Computed values

| formula | symmetry | case | functional | remark | result |
|---|---|---|---|---|---|
| interstitial oxygen near the interface between amorphous HfO₂ and the underlying amorphous In₂O₃ | - | d = 2.9 Å into a-In₂O₃ (interface 2), coordination 1 Hf + 2 In for charge +1 and 4 In for charge -2 | HSE06 | one site in one model; one charge is only metastable; the glass itself may hold the carrier; the defect moves or rebonds away from this site; its depth differs with its charge; this method missed its lab check; includes rebonding | ε_vert(-1→0) − E_VBM(a-In₂O₃) 0.10 eV; E_rel (q: -1 → 0, after the vertical transition) 2.66 eV; ΔQ (0/-1) 21.8 amu^½ Å |
| hydroxylated monoclinic HfO₂ (-111) facet with 2.3 terminal OH and 2.3 μ-OH groups per nm² | - | surface O atom (bonded to Hf, and to V of the adsorbate; 0.1 Å above the adsorbate-free surface's top heavy atom) beside the adsorbed product of the step O-H* + VOCl3 → O-VOCl2* + HCl, θ = 0.76 nm⁻² | HSE06 ΔSCF on r2SCAN+rVV10 geometries | its lab check passed, but had no case like this; the product may have lower forms | EB(O 1s) (adsorbate-free surface E_vac = 0, calibrated to one experimental line) 535.94 eV; O 1s core-level shift with respect to the substrate line 0.75 eV |
| amorphous InGaO_x (In/Ga = 1/5) | - | Ga atom (bonded to 4 O; 2.07 Å from the defect) at an O vacancy holding one H (charge +1; as H on metal; the missing O was bonded to 3 Ga; nearest metals Ga at 1.9 Å, Ga at 2.1 Å, Ga at 2.4 Å, Ga at 3.4 Å and Ga at 3.6 Å) | HSE06 on r2SCAN geometries | such values missed their lab check; a learned potential made the glass; includes a lasting rearrangement of the glass | C_Q(⁷¹Ga) 14.9 MHz |
| single zinc atom on the (110) face of aluminum | - | - | transition-state theory on RPBE with r2SCAN+rVV10's prefactor | the same calculation in r2SCAN+rVV10 missed its lab check on barriers | surface-diffusion hop rate per path, lowest-barrier direction, 25 °C 6.6e+07 s⁻¹; surface-diffusion hop rate per path, lowest-barrier direction, 100 °C 5.8e+08 s⁻¹; surface-diffusion hop rate per path, lowest-barrier direction, 250 °C 7e+09 s⁻¹; surface-diffusion hop rate per path, lowest-barrier direction, 400 °C 2.8e+10 s⁻¹ |
| SiHI2 adsorbed on Ru/Si-terminated CsCl-type RuSi(110) precovered with 6.2 CO per nm² | - | 0.97 nm² cell | RPBE//rev-vdW-DF2 | the same calculation in rev-vdW-DF2 missed its lab check on clean surfaces | formation energy w.r.t. HI(g) + SiH₄(g) + H₂(g) -0.82 eV; adsorption energy relative to that on the clean surface (positive = destabilized) 1.33 eV |
| solid Fe3(CO)9Te2 | - | molecular crystal, space group P-1, 2 formula units per primitive cell | PBE0-D4//rev-vdW-DF2 | the same calculation in rev-vdW-DF2 missed its lab check on differences between like compounds; melting and decomposition are ignored; this method overstates metal-organics' vapor pressures, on average over tenfold | log10(p_vap/Pa) at 25 °C -4.8; log10(p_vap/Pa) at 50 °C -3.0; log10(p_vap/Pa) at 100 °C -0.2; log10(p_vap/Pa) at 150 °C 1.9; T_subl at p_sat = 1 Torr 430 K |
| the reaction HCOOH* → COOH* + H* on Ir(211) precovered with 12.8 F per nm² | - | 1.09 nm² cell | harmonic transition-state theory on r2SCAN+rVV10//rev-vdW-DF2 | the same calculation in rev-vdW-DF2 missed its lab check on clean surfaces' barriers; the layer rearranges into a higher form than its reference, and a lower one may exist; any barrier to entering the layer is left out | log10 of the probability of reaction per impinging gas molecule at 300 °C, provided the layer does not block it -2.2 |
| amorphous In-Ga-Zn oxide (In:Ga:Zn = 2:1:1) | - | In atom (neighbours O at 2.07, 2.11, 2.11, 2.18 and 2.31 Å; nearest metal In at 3.27 Å; 2.18 Å from the defect) at an O vacancy (charge +2; the missing O was bonded to 3 In and 1 Zn; nearest metals In at 2.2 Å, In at 2.4 Å, In at 2.4 Å, Zn at 2.9 Å and Ga at 3.5 Å) | HSE06 on r2SCAN geometries | such values missed their lab check, which had only other elements; a learned potential made the glass; includes a lasting rearrangement of the glass | ¹¹⁵In C_Q -290 MHz; electric field gradient asymmetry parameter 0.75 |
| amorphous phase of In-Ga-Zn-O with 1:3:6 cation stoichiometry | - | O atom (bonded to 1 In, 1 Ga and 1 Zn; 3.79 Å from the defect) at interstitial H (charge -1; as H on metal; nearest metals Zn at 1.7 Å, Zn at 1.7 Å, Zn at 3.1 Å, Zn at 3.1 Å and Zn at 3.3 Å) | LAK on r2SCAN geometries | such values missed their lab check; a learned potential made the glass; usually not the lowest form at this charge | nuclear quadrupole coupling constant C_Q of ¹⁷O 4.94 MHz |
| monoclinic zirconia | P2₁/c, monoclinic | Zr-site Y adjacent to interstitial H, charge -1, spin 1/2, about C1 symmetry, nucleus: Zr with 7 O at 2.14 to 2.26 Å and 1 H at 2.35 Å, with the most spin | PBEsol on HSE06 geometries | hardly checked against measurements for such a metal; this charge is never the stable one; much of the isotropic part may be the PAW potential's error; the isotropic part is numerically unsure by about 3 MHz; the orbital term is left out, and may be large; the isotropic part lacks core polarization | isotropic ⁹¹Zr HFCC 34.6 MHz |
| gas-phase abstraction Ti(CH3)2Cp2 + NH2 → Ti(CH2)(CH3)Cp2 + NH3 | - | - | transition-state theory with Eckart tunneling on PBE0-D3(BJ)//ωB97X-D3(BJ) | not checked against measurements | log10 k_HPL at 100 °C (k in cm³/molecule/s) -13.6; log10 k_HPL at 200 °C (k in cm³/molecule/s) -13.5; log10 k_HPL at 300 °C (k in cm³/molecule/s) -13.4; log10 k_HPL at 400 °C (k in cm³/molecule/s) -13.3 |
| monoclinic HfO₂(010) slab contacted on both sides by TiN(001) | - | Ti atom (bonded to 1 C at 1.95 Å and 5 N at 2.08 to 2.21 Å; bonded to the added C; in the electrode's outer plane) at interstitial C (2.1 Å into the monoclinic HfO2(010) from the electrode's outer plane) in a stack | PBEsol ΔSCF on r2SCAN geometries | atoms' shifts narrowly missed their lab check; one small model of the interface; the stack has a lower, rebuilt form; includes a wider rearrangement of the stack; atoms move off their sites | defect-induced shift in the Ti 2p binding energy of the same atom 0.23 eV; initial-state Ti 2p binding energy shift relative to the same atom in the defect-free structure -0.10 eV; core-hole screening contribution to the Ti 2p shift with respect to the same atom in the absence of the defect 0.33 eV |
| amorphous phase of In-Ga-Zn-O with 1:2:1 cation stoichiometry | - | Ga atom (with a share of the trapped electrons; neighbours O at 1.87, 1.88 and 1.91 Å; nearest metal Ga at 2.70 Å; 1.58 Å from the defect) at an O vacancy (charge 0; the missing O was bonded to 1 In and 2 Ga; nearest metals Ga at 1.5 Å, Ga at 1.6 Å, In at 2.3 Å, Zn at 2.9 Å and Zn at 2.9 Å) | r²SCAN | such values missed their lab check; a learned potential made the glass; the sign means little, as η is near 1 | C_Q(⁷¹Ga) -8.2 MHz; electric field gradient asymmetry parameter 0.90 |
| bare CoSi2(111), ending in a Si-Co-Si trilayer | - | ordered monolayer of the amine C8H19N (R-NH2 → RNH2*, R = octyl) | BEEF-vdW on rev-vdW-DF2 geometries | this kind of calculation missed its lab check; at one density or more, not every molecule is bonded to the surface | surface coverage that minimizes the energy per molecule (out of 3.28, 4.1 and 5.47) 3.28 molecules/nm² |
| hydroxyl-covered β-Ga₂O₃(010) slab with 5.8 terminal and 5.8 bridging OH per nm² of surface | - | S atom (in CH3O3S; bonded to 3 O and C; accepting an H bond from O) of the adsorbed product of the step OH* + MeSO3H → O3SMe* + H2O, θ = 0.73 nm⁻² | r2SCAN+rVV10 | the product may have lower forms | minimum bond distance r_min(S–O) 1.45 Å; longest S-O bond distance 1.51 Å; internuclear distance of the sulfur-carbon bond 1.76 Å; H-to-acceptor distance in the hydrogen bond received from oxygen 2.47 Å; height above the topmost non-hydrogen atom of the adsorbate-free surface 0.8 Å |
| Si0.5Ge0.5(100)-(2×1), with one Cl on each dimer atom | - | etch step (*Ge)2GeCl2 + HCl(g) → (*Ge)GeCl3 + *GeH (HCl breaking the Ge-Ge back bond; once the site has reacted with 1 HCl), at the Ge that starts bonded to Cl at 2.17, Cl at 2.18, Ge at 2.45 and Ge at 2.46 Å, whose 2.46 Å bond breaks, 1.22 nm² cell | transition-state theory on r2SCAN+rVV10 | this method missed its lab check on barriers; includes the strain of a crowded layer; one random arrangement of the alloy | log10 of the rate of passage through the TS in s⁻¹ per free site from the gas-phase reactant at 1 Torr and 25 °C -20.7; log10 of the rate of passage through the TS in s⁻¹ per free site from the gas-phase reactant at 1 Torr and 250 °C -10.7; log10 of the rate of passage through the TS in s⁻¹ per free site from the gas-phase reactant at 1 Torr and 600 °C -5.2; decadic logarithm of the barrier-crossing rate constant in s⁻¹ from the adsorbed state at 25 °C -15.1; decadic logarithm of the barrier-crossing rate constant in s⁻¹ from the adsorbed state at 250 °C -3.9 |